Simulation summary

Formula	Space group	System	Theory	Result
monoclinic In3N2P	Cc, no. 9	arsenic substituting for phosphorus (As_P), 1 in 6	SevenNet-l3i5 (machine-learned potential)	substitution energy E_sub 0.3 eV
trigonal tantalum niobium vanadium carbide (TaNb4VC3)	P3m1, no. 156	neutral tantalum on the vanadium site (Ta_V), 36-atom cell, from the pure elements	MACE-MPA-0 (machine-learned potential)	formation energy -0.3 eV